When interstitial He (He_i) in IrSi (iridium monosilicide) (space group Pnma) (most stable site, He next to 4 Si and 5 Ir) is calculated with DFT-r2SCAN, the shortest He-Si interatomic distance is 2.07 angstrom, the shortest He-Ir interatomic distance is 2.47 angstrom and the distance from He to the nearest ideal Si lattice site is 1.93 angstrom.